First-principles data

formula & system & functional & remark & Ga 2p binding energy shift with respect to the corresponding site in the pristine bulk [eV] & Ga 2p core-level shift with respect to the site-averaged pristine bulk value [eV] \\
\hline
monoclinic gallium oxide & F substituting for O neighboring an O vacancy defect, charge +1, on the O site with 3 Ga at 1.84 to 1.94 Å, atom: Ga with 2 O at 1.87 to 1.89 Å, 1 F at 2.05 Å and 1 Ga at 2.49 Å, 1.5 Å from the defect & HSE06 ΔSCF on r²SCAN geometries & such values missed their lab check, which had only other elements & 0.48 & 0.53 \\